According to DD-PBE0 on HSE06 geometries, a Cr-on-In substitution (CrIn) in c-indium oxide (charge +2, spin 1/2, on the In site with 6 O at a mean 2.19 Å, about C2 symmetry, nucleus: In with 6 O at 2.10 to 2.47 Å, 3.46 Å from the atom with the most spin, mean of 2 alike) (remark: the isotropic part lacks core polarization) has an A_iso(¹¹⁵In) of 36.4 MHz and an axial hyperfine parameter b for indium-115 (with A∥ = a + 2b) of 1.07 MHz.